| Formula | Space group | Theory | Result |
|---|---|---|---|
| tetragonal Ge9Si | I-4m2 | DFT (LDA) | lowest optical-branch frequency at the BZ center (negative for an imaginary mode) 58.90 cm⁻¹ |
| ScBi2AlO6 | R3 | DFT-PBEsol | lattice parameter a 5.542 Å; cell length c 13.80 Å; crystallographic density Dx 7.948 g/cc; mean nearest-neighbour distance 2.019 Å |